Computed values

Q: What does r²SCAN give for Cd6Nb6O19Se2 (I-42d)?
A: The mass density is 6.12 g/cm^3, the E_compound − E_competing phases is 32 meV per atom and the E_coh per atom is 5.42 eV atom⁻¹.

Q: What does r2SCAN+rVV10 give for BiSeBr (Pnma)?
A: The mass density is 6.84 g/cm^3, the E_compound − E_competing phases is -23 meV per atom and the E_coh per atom is 2.88 eV atom⁻¹.
Measurements on it find a density of 6.94 g/cm³ (298 K, X-ray).